Calculated properties

Q: What does PBEsol give for Ge2N2O (Cmc21) (-1% uniaxial strain along [010])?
A: The static dielectric constant is 8.

Task: estimate the PBEsol result for Sn₃Si₂GeN₈ (Cm, #8) (remark: doubtful).
Answer: static dielectric constant 20

Task: estimate the PBEsol result for InAlPAs (Pmm2) (remark: doubtful).
Answer: static dielectric constant 13

Q: What does PBEsol give for MgIn₂Se₂S₂ (C2, #5) (remark: doubtful)?
A: The static dielectric constant is 10.

Q: What does PBEsol give for rhombohedral KNbO₃ ((101̄0) in-plane biaxial strain of -1%)?
A: The static dielectric constant is 67.
Measurements on unstrained KNbO3 (Amm2) find a static permittivity of 1000 (component relevant to r42).

Task: estimate the PBEsol result for InBN2 (R3m) (remark: doubtful).
Answer: static dielectric constant 32

Q: What does r2SCAN give for H-type La₂Si₂O₇ (P1̄, #2) ([010] axis strained by +1.6%, remaining dimensions unchanged)?
A: The static dielectric constant is 15.

Task: estimate the PBEsol result for MgZnTe₂O₈ (P2, #3) (cell parameters taken from MgZnW₂O₈).
Answer: static dielectric constant 12

Task: estimate the r2SCAN result for scandium tantalum oxide (ScTa₃O₉) (Pnma, #62).
Answer: static dielectric constant 49

Q: What does PBEsol give for cesium gold iodide (Cs₃Au₂I) (P4/mmm, #123)?
A: The static dielectric constant is 9.

Task: estimate the PBEsol result for GaBN₂ (P3m1, #156) (+2% (0001) biaxial strain, out-of-plane dimension fixed).
Answer: static dielectric constant 12

Task: estimate the PBEsol result for Ba₂TlSbO₆ (R3̄, #148) (remark: doubtful).
Answer: static dielectric constant 25

Task: estimate the PBEsol result for zinc-blende AlSb.
Answer: static dielectric constant 13
In the lab, AlSb (F-43m) shows a static permittivity of 11 (300 K).

Q: What does PBEsol give for CaSnTeO6 (P312)?
A: The static dielectric constant is 10.

Q: What does PBEsol give for MgPbSSe (P6̄m2, #187) ((0001) in-plane biaxial strain of -0.8%) (remark: doubtful)?
A: The static dielectric constant is 34.

Task: estimate the r2SCAN+D3(BJ) result for C₁₀H₁₀I₄N₂Pt (C2/m, #12) (remark: doubtful).
Answer: static dielectric constant 7